Crystal, Space group, System, Theory, Remark, Result
Hf5Si3, P63/mcm, "Ti substituting for Si, 1 in 12", r2SCAN, -, substitutional energy 3.10 eV
RaS2, C2/c, "(010)-oriented surface, film 9.6 angstroms in thickness", HSE06, -, theoretical energy gap 2.78 eV
LaAg3Al2, P6/mmm, "In replacing Al, 1-in-12 replacement", mBEEF, doubtful: it includes the strain energy of another functional's geometry, substitutional energy 0.33 eV
BaCaHgBi2, Cmc21, "(010)-oriented surface, film 9.3 angstroms in thickness", vdW-DF-cx, -, ionization energy 2.40 eV
NaLuSe2, R-3m, "(10-10)-oriented surface, film 10.4 angstroms in thickness", AM05, doubtful: it includes the strain energy of another functional's geometry, specific surface energy 1.24 J/m²
PtZn3, I4/mmm, -, r2SCAN, -, mean density of states in a window of roughly ±0.4 eV centred on E_F 0.215 states/eV per atom
Pb4Cd2SnTe7, Cm, "neutral Cd-on-Pb antisite defect (site 2 of 4), 42-atom supercell, referenced to the pure elements", PBEsol, -, E_f 0.24 eV
B2 PdIn, -, "Fe replacing Pd, doped with 6.25% iron", PBEsol, -, mean density of states in a window of roughly ±0.4 eV centred on E_F 0.395 states/eV per atom; spin polarization near E_F -8.18 %; maximum atom-resolved spin moment 2.333 μ_B
Cs2SnCl2I2, I4/mmm, "(100)-oriented surface, film 13.8 angstroms in thickness", PBEsol, -, specific surface energy 0.15 J/m²
CaIn2As2O7, R32, -, HSE12, -, bulk modulus 56 GPa
KZnP, P63/mmc, "(11-20)-oriented surface, film 10.1 angstroms in thickness", r2SCAN+rVV10, -, specific surface energy 0.71 J/m²
HfSn2SiO8, Immm, "neutral O vacancy (next to 1 Si), 24-atom simulation cell", HSE06, -, theoretical largest eigenvalue gap in the neighborhood of the Fermi level 3.408 eV; theoretical E_LUMO − E_HOMO 3.408 eV
CaGeO3 perovskite, Pnma, "(100) surface, 10.6 Å film", r2SCAN+rVV10, -, ionization energy 6.64 eV
Mg3Y2Co2, Cmmm, "(100) surface, 3.7 Å film", r2SCAN, doubtful: it includes the strain energy of another functional's geometry, specific surface energy 1.05 J/m²
Au3In, -, "film with its surfaces parallel to the (001) planes, roughly 10 Å in thickness, outermost In sites occupied by Al", PBEsol, doubtful, mean density of states in a window of roughly ±0.2 eV centred on E_F 0.332 states/eV per atom
Sc2FeAg, P4/mmm, "(110) surface, 6.6 Å film", rMS-RPBEl, doubtful: it includes the strain energy of another functional's geometry, specific surface energy 1.57 J/m²
AgBGeO4, I-4, "neutral Ge vacancy, 28-atom simulation cell", HSE06, -, theoretical largest eigenvalue gap in the neighborhood of the Fermi level 1.979 eV; theoretical E_LUMO − E_HOMO 1.311 eV; total spin magnetic moment of the cell 4 μ_B; maximum atom-resolved spin moment 0.494 μ_B
tetragonal PbTiO3, -, "Si replacing O (1-fold site), 1-in-18 replacement", r2SCAN+rVV10, -, total spin magnetic moment of the cell 2 μ_B; maximum atom-resolved spin moment 0.521 μ_B
MgCd2Se3, Imm2, "(010)-oriented surface, film 6.4 angstroms in thickness", HSE06, -, ionization energy 6.45 eV
VW2GeSi5, Fmm2, "(010)-oriented surface, film 20.4 angstroms in thickness", optB86b-vdW, doubtful: it includes the strain energy of another functional's geometry, specific surface energy 2.66 J/m²
L12 Ni3Al, -, "Au replacing Ni, 1-in-24 replacement", PBEsol, -, mean density of states in a window of roughly ±0.4 eV centred on E_F 0.948 states/eV per atom; spin polarization near E_F -22.38 %; total spin magnetic moment of the cell 4.687 μ_B; maximum atom-resolved spin moment 0.280 μ_B
Y2Pd6PS7, Cm, short dopant–dopant distance, OFR2, doubtful: it includes the strain energy of another functional's geometry, pair interaction energy (negative = attractive) -0.022 eV
RbICl, P-1, "Ca replacing Rb, 1-in-10 replacement", HSE06, -, theoretical E_LUMO − E_HOMO 1.569 eV; total spin magnetic moment of the cell 1 μ_B; maximum atom-resolved spin moment 0.379 μ_B
FeBi2F8, C2/m, "(010)-oriented surface, film 11.0 angstroms in thickness", HSE06, -, theoretical energy gap 3.05 eV
RuTlTeO6, P312, "neutral Ru interstitial, 27-atom cell", PBEsol+DMFT, -, largest lasting magnetic moment of any d shell in the paramagnetic regime 0.614 μ_B; max. d-shell μ_inst 1.474 μ_B
UNiPt4, F-43m, -, HSE06, doubtful: it includes the strain energy of another functional's geometry, E_form -0.46 eV/atom
AuCu2Zn, I-4m2, "(100)-oriented surface, film 5.6 angstroms in thickness", HSE06, -, work function Φ 4.42 eV
Zn2SiO4-V, -, "Ge replacing Si, 1-in-4 replacement", PBEsol, -, substitutional energy 3.16 eV
CaMgZn2Al2, P-3m1, "Ga replacing Zn, 1-in-12 replacement", mBEEF, doubtful: it includes the strain energy of another functional's geometry, substitutional energy -0.25 eV
Rb3TaSe2Po2, Fmm2, "(110)-oriented surface, film 12.7 angstroms in thickness", HSE06, -, theoretical energy gap 2.27 eV
V2CS2, P-3m1, -, r2SCAN, -, mean density of states in a window of roughly ±0.2 eV centred on E_F 0.311 states/eV per atom
RhCoPt2, R-3m, -, HSE06, "doubtful: the cells may be in different spin or electronic states, so their differences needn't come from the stated change", mean density of states in a window of roughly ±0.2 eV centred on E_F 0.582 states/eV per atom; spin polarization near E_F -12.11 %